MACE-MPA-0 (machine-learned potential) predicts that Sc4Co in I4/m (biaxially strained by -0.5% in the (100) plane) (remark: without LO-TO splitting) has a top zone-centre optical mode of 206 cm^-1.